Computed values

DFT (r2SCAN) run on amorphous InGaZnO4, O atom (neighbours Ga at 1.82 Å (which has 3 O), Ga at 1.96 Å (5 O), In at 2.14 Å (6 O); 3.2 Å from the defect) at an O vacancy (charge +1; the missing O was bonded to 2 In and 1 Ga; nearest metals Ga at 1.9 Å, In at 2.1 Å, In at 3.0 Å, Ga at 3.7 Å and Ga at 3.7 Å) (remark: a learned potential made the glass; it may ionize in a larger cell; this form is never the stable one in HSE06) finished: s-like net spin within the atom's PAW radius = 0.004 electrons, p-orbital spin population in the atom's PAW sphere = 0.034 electrons